Computed values

Si(OH)(CH3)3···SiCl(OSiH3)3 product complex formed from SiCl(CH3)3 and Si(OH)(OSiH3)3 in the gas phase, singlet; second reactant: a molecular model of a lone silanol; surface modeled: silica by PBE0-D3(BJ)//ωB97X-D3(BJ) (remark: not checked against measurements) → ΔH(298 K) relative to separated reactants -3.1 kJ mol⁻¹
reactant complex of the gas-phase oxidative addition MoCp(CO)(NO) + CH3OH → MoH(CH3O)Cp(CO)(NO), singlet by PW6B95-D3(BJ)//ωB97X-D3(BJ) (ωB97X-V for some structures) (remark: not checked against measurements) → ΔH(298 K) relative to separated reactants -100.1 kJ mol⁻¹
the product complex of the gas-phase ligand exchange AlH(CH3)2 + SiH2Cl2 → AlH2(CH3) + SiHCl2CH3, singlet by PBE0-D3(BJ)//ωB97X-D3(BJ) (remark: not checked against measurements) → ΔH(298 K) relative to separated reactants -52.1 kJ mol⁻¹
intermediate complex in the ligand exchange CuCl + Al(CH3)3 → Cu(CH3) + Al(CH3)2Cl in the gas phase, singlet, with both the old and the new bonds by r2SCAN-D4//ωB97X-D3(BJ) (remark: not checked against measurements) → ΔH(298 K) relative to separated reactants -172.8 kJ mol⁻¹
pre-reaction complex for the gas-phase abstraction reaction AlH(CH3)2 + Cl → Al(CH3)2 + HCl, doublet by ωB97M-V//ωB97X-D3(BJ) (remark: not checked against measurements) → ΔH(298 K) relative to separated reactants -191.2 kJ mol⁻¹
pre-reaction complex for the gas-phase abstraction reaction Ga(CH3)3 + H → Ga(CH2)(CH3)2 + H2, doublet by PBE0-D3(BJ)//ωB97X-D3(BJ) (remark: not checked against measurements) → ΔH(298 K) relative to separated reactants -36.3 kJ mol⁻¹
the reactant complex of the gas-phase abstraction TiI4 + CH3 → TiI3 + CH3I, doublet by ωB97M-V//ωB97X-D3(BJ) (remark: not checked against measurements) → ΔH(298 K) relative to separated reactants -0.7 kJ mol⁻¹
the reactant complex of the gas-phase ligand exchange ScCl3 + SiH2Cl2 → ScHCl2 + SiHCl3, singlet by PBE0-D3(BJ)//ωB97X-D3(BJ) (remark: not checked against measurements) → ΔH(298 K) relative to separated reactants -66.8 kJ mol⁻¹
product complex of the gas-phase reaction Hf(CH3O)3Cp + Si(OH)(NH2)3 → Hf(OSi(NH2)3)(CH3O)2Cp + CH3OH, singlet; second reactant: a molecular model of a silanol on nitride; surface modeled: silicon nitride by PW6B95-D3(BJ)//ωB97X-D3(BJ) (remark: not checked against measurements) → ΔH(298 K) relative to separated reactants -72.3 kJ mol⁻¹
pre-reaction complex of the gas-phase oxidative addition Ru(CO)3 + HCl → RuHCl(CO)3, singlet by PBE0-D3(BJ)//ωB97X-D3(BJ) (remark: not checked against measurements) → ΔH(298 K) relative to separated reactants -68.9 kJ mol⁻¹
intermediate of the gas-phase reaction WCl5 + Si(OCH3)(OSiH3)3 → W(OSi(OSiH3)3)Cl4 + CH3Cl, doublet, whose only reacting bonds are the old W-Cl and the new W-O; second reactant: a molecular model of a methoxy group; surface modeled: silica by r2SCAN-D4//ωB97X-D3(BJ) (remark: not checked against measurements; strong spin-orbit coupling is left out) → ΔH(298 K) relative to separated reactants 10.2 kJ mol⁻¹
intermediate of the gas-phase oxidative addition Rh(MeCp) + H2 → RhH2(MeCp), triplet, with both the old and the new bonds by ωB97M-V//ωB97X-D3(BJ) (remark: not checked against measurements) → ΔH(298 K) relative to separated reactants -70.3 kJ mol⁻¹
the product complex of the gas-phase ligand exchange MoOF4 + Al(CH3)2Cl → MoOClF3 + Al(CH3)2F, singlet by PW6B95-D3(BJ)//ωB97X-D3(BJ) (ωB97X-V for some structures) (remark: not checked against measurements) → ΔH(298 K) relative to separated reactants -120.1 kJ mol⁻¹
prereaction complex for gas-phase formation of MoO(Si(OSiH3)3)Cl3 and HCl from MoOCl4 and SiH(OSiH3)3, singlet; second reactant: a molecular model of a hydride; surface modeled: silica by ωB97M-V//ωB97X-D3(BJ) (remark: not checked against measurements) → ΔH(298 K) relative to separated reactants -46.1 kJ mol⁻¹
product adduct in the gas-phase ligand-exchange reaction of Al(CH3)3 with Si2H6 to give AlH(CH3)2 and CH3SiH2SiH3, singlet by PW6B95-D3(BJ)//ωB97X-D3(BJ) (remark: not checked against measurements) → ΔH(298 K) relative to separated reactants -27.1 kJ mol⁻¹
SiCl2(CH2CH2CH3)···SiCl(NH2)3 product complex formed from SiCl3(CH2CH2CH3) and Si(NH2)3 in the gas phase, doublet; second reactant: a molecular model of a K centre, which is a threefold Si with an unpaired electron; surface modeled: silicon nitride by PBE0-D3(BJ)//ωB97X-D3(BJ) (remark: not checked against measurements) → ΔH(298 K) relative to separated reactants -58.5 kJ mol⁻¹
product complex of the gas-phase reaction Hf(CH3O)(MeCp)2(CH3) + SiH3OH → Hf(OSiH3)(MeCp)2(CH3) + CH3OH, singlet; second reactant: a molecular model of a lone silanol, in its smallest model; surface modeled: silica by PW6B95-D3(BJ)//ωB97X-D3(BJ) (remark: not checked against measurements) → ΔH(298 K) relative to separated reactants -53.8 kJ mol⁻¹
product complex of the gas-phase silylation Pt(acac)2 + Si2H6 → Pt(SiH3)(acac) + SiH3OC(CH3)(CHC(CH3)(O)), singlet; acac: acetylacetonate by r2SCAN-D4//ωB97X-D3(BJ) (remark: not checked against measurements) → ΔH(298 K) relative to separated reactants -104.1 kJ mol⁻¹
intermediate complex in the ligand exchange HfF4 + Al(CH3)2Cl → HfClF3 + Al(CH3)2F in the gas phase, singlet, with both the old and the new bonds by ωB97M-V//ωB97X-D3(BJ) (remark: not checked against measurements) → ΔH(298 K) relative to separated reactants -115.2 kJ mol⁻¹
pre-reaction complex of the gas-phase oxidative addition RhCl(CO) + SiH2Cl2 → Rh(SiH2Cl)Cl2(CO), triplet by r2SCAN-D4//ωB97X-D3(BJ) (remark: not checked against measurements) → ΔH(298 K) relative to separated reactants -47.1 kJ mol⁻¹
product complex of the gas-phase reaction Ru(cyclo[CHCHCHCHN])(EtCp) + SiH(NH2)3 → RuH(cyclo[CHCHCHCHN]) + Si(NH2)3(cyclo[C(CH2CH3)CHCHCHCH]), singlet; second reactant: a molecular model of a hydride on nitride; surface modeled: silicon nitride by PW6B95-D3(BJ)//ωB97X-D3(BJ) (remark: not checked against measurements) → ΔH(298 K) relative to separated reactants 101.8 kJ mol⁻¹
product adduct in the gas-phase ligand-exchange reaction of NbF5 with AlCl3 to give NbClF4 and AlCl2F, singlet by ωB97M-V//ωB97X-D3(BJ) (remark: not checked against measurements) → ΔH(298 K) relative to separated reactants -135.0 kJ mol⁻¹
intermediate of the gas-phase ligand exchange Al(CH3CH(CH3)O)(CH3)2 + SiH2Cl2 → Al(CH3)2Cl + SiH2ClOCH(CH3)2, singlet, with both the old and the new bonds, off the path by PW6B95-D3(BJ)//ωB97X-D3(BJ) (remark: not checked against measurements) → ΔH(298 K) relative to separated reactants -66.0 kJ mol⁻¹
HfCl4···Si(OH)(CH3)(OSiH3)2 reactant complex leading to Hf(OSi(CH3)(OSiH3)2)Cl3 and HCl in the gas phase, singlet; second reactant: a molecular model of a silanol beside a methyl; surface modeled: a low-k organosilicate by ωB97M-V//ωB97X-D3(BJ) (remark: not checked against measurements) → ΔH(298 K) relative to separated reactants -95.7 kJ mol⁻¹
the product complex of the gas-phase ligand exchange NbBr5 + Al(C2H5)3 → Nb(C2H5)Br4 + Al(C2H5)2Br, singlet by PBE0-D3(BJ)//ωB97X-D3(BJ) (remark: not checked against measurements) → ΔH(298 K) relative to separated reactants -134.4 kJ mol⁻¹
reactant complex of the gas-phase ligand exchange Cu(iPr-amd) + BH3 → CuH + BH2N(C(CH3)(NCH(CH3)2))(CH(CH3)2), singlet; iPr-amd: N,N'-diisopropylacetamidinate by PBE0-D3(BJ)//ωB97X-D3(BJ) (remark: not checked against measurements) → ΔH(298 K) relative to separated reactants -132.5 kJ mol⁻¹
reactant complex (RC) for the abstraction ScCl3(g) + SiCl3(g) → ScCl2(g) + SiCl4(g), doublet by PW6B95-D3(BJ)//ωB97X-D3(BJ) (remark: not checked against measurements) → ΔH(298 K) relative to separated reactants -67.7 kJ mol⁻¹
MoCl5···Si(OH)(CH3)(OSiH3)2 reactant complex leading to Mo(OSi(CH3)(OSiH3)2)Cl4 and HCl in the gas phase, doublet; second reactant: a molecular model of a silanol beside a methyl; surface modeled: a low-k organosilicate by PW6B95-D3(BJ)//ωB97X-D3(BJ) (remark: not checked against measurements) → ΔH(298 K) relative to separated reactants -75.5 kJ mol⁻¹
intermediate minimum on the potential energy surface for the gas-phase oxidative addition Pt(CH3)2 + Si2H6 → Pt(SiH3)2(CH3)2, singlet, with both the old and the new bonds by PBE0-D3(BJ)//ωB97X-D3(BJ) (remark: not checked against measurements) → ΔH(298 K) relative to separated reactants -148.6 kJ mol⁻¹
initial complex formed by RuCl2(CO)3 and Si2H6 en route to Ru(SiH3)Cl(CO)3 and SiH3Cl via gas-phase silylation, singlet by ωB97M-V//ωB97X-D3(BJ) (remark: not checked against measurements) → ΔH(298 K) relative to separated reactants -84.2 kJ mol⁻¹
product complex of the gas-phase reaction Si(CH3)3(N(CH3)2) + Si(O)(OSiH3)3 → Si(CH2)(CH3)2(N(CH3)2) + Si(OH)(OSiH3)3, doublet; second reactant: a molecular model of a non-bridging oxygen, which is an Si-O radical; surface modeled: silica by PW6B95-D3(BJ)//ωB97X-D3(BJ) (remark: not checked against measurements) → ΔH(298 K) relative to separated reactants -129.7 kJ mol⁻¹
the product complex of the gas-phase reaction Si(OCH3)3(CH2CH2CH3) + Si(OH)(OSiH3)3 → Si(OCH3)2(CH2CH2CH3)(OSi(OSiH3)3) + CH3OH, singlet; second reactant: a molecular model of a lone silanol; surface modeled: silica by PBE0-D3(BJ)//ωB97X-D3(BJ) (remark: not checked against measurements) → ΔH(298 K) relative to separated reactants -69.4 kJ mol⁻¹